Calculated properties

Q: What does optB88-vdW on rev-vdW-DF2 geometries give for an ordered monolayer of the thiol C8H18S (R-SH → RS* + H*, R = octyl, H* on a surface anion) on clean monoclinic HfO2(-111) (coverage 2.29 molecules nm⁻², 1 per surface cell) (remark: not checked against measurements)?
A: The reaction energy per molecule (from the uncoated surface and the gas, negative if favourable) is -2.45 eV.

Q: What does BEEF-vdW on rev-vdW-DF2 geometries give for an ordered monolayer of the sulfonic acid C18H38O3S (R-SO3H → RSO3* + H*, R = octadecyl, H* on a surface anion) on clean (101) facet of anatase-phase TiO2 (coverage 2.58 molecules nm⁻², 1 per surface cell) (remark: not checked against measurements)?
A: The reaction energy per molecule (from the uncoated surface and the gas, negative if favourable) is -2.61 eV.

Task: estimate the r²SCAN+rVV10 on rev-vdW-DF2 geometries result for an ordered monolayer of the carboxylic acid C19H38O2 (R-COOH → RCOO* + ½ H2, R = octadecyl) on clean W(110) (coverage 3.54 molecules nm⁻², 1 per surface cell) (remark: not checked against measurements; a carboxylate has bent over, and binds through its carbon too).
Answer: reaction energy per molecule (from the uncoated surface and the gas, negative if favourable) -3.93 eV

Q: What does rev-vdW-DF2 give for an ordered monolayer of the alkyne C14H26 (R-C≡CH → RCC* + ½ H2, R = dodecyl) on clean Cu(111) (coverage 3.64 molecules nm⁻², 1 per surface cell) (remark: not checked against measurements)?
A: The reaction energy per molecule (from the uncoated surface and the gas, negative if favourable) is -1.65 eV, the reaction energy per area (from the uncoated surface and the gas, negative if favourable) is -6.0 eV/nm² and the work function of the uncoated surface is 5.07 eV.

Q: What does optB88-vdW on rev-vdW-DF2 geometries give for an ordered monolayer of the carboxylic acid C12H22O2 (R-COOH → RCOO* + H*, R = undec-10-enyl, H* on a surface anion) on bare α-Al2O3(0001) slab (coverage 2.56 molecules nm⁻², 1 per surface cell) (remark: not checked against measurements)?
A: The reaction energy per molecule (from the uncoated surface and the gas, negative if favourable) is -3.44 eV.

Task: estimate the rev-vdW-DF2 result for an ordered monolayer of the alkyne C8H6 (R-C≡CH → RCC* + ½ H2, R = phenyl) on bare Mo(110) (3.58 molecules per nm², 1 per cell) (remark: not checked against measurements).
Answer: reaction energy per molecule (from the uncoated surface and the gas, negative if favourable) -3.76 eV, reaction energy per area (from the uncoated surface and the gas, negative if favourable) -13.5 eV/nm² and work function of the uncoated surface 4.86 eV

Task: estimate the rev-vdW-DF2 result for an ordered monolayer of the phosphonic acid C6H6F9O3P (R-PO(OH)2 → RPO3H* + H*, R = 1H,1H,2H,2H-perfluorohexyl, H* on a surface anion) on unmodified Cu2O (111) surface (coverage 1.61 molecules nm⁻², 1 per surface cell) (remark: not checked against measurements; a non-stoichiometric surface may be more stable; protons moved, so the layer isn't quite the equation's product; includes a rearrangement of the surface).
Answer: reaction energy per molecule (from the uncoated surface and the gas, negative if favourable) -2.65 eV and reaction energy per area (from the uncoated surface and the gas, negative if favourable) -4.3 eV/nm²